Simulation summary

r2SCAN on HSE06 geometries gives a vacancy of Zr in monoclinic ZrO2 (P21/c) (charge -3, spin 1/2, about C1 symmetry, nucleus: Zr with 7 O at 1.96 to 2.32 Å, 4.68 Å from the atom with the most spin) (remark: this charge is never the stable one; the isotropic part is numerically unsure by about 3 MHz; the isotropic part lacks core polarization; in a test radical the isotropic part was over 25% off the all-electron value) an isotropic component of the ⁹¹Zr hyperfine tensor of -1.84 MHz.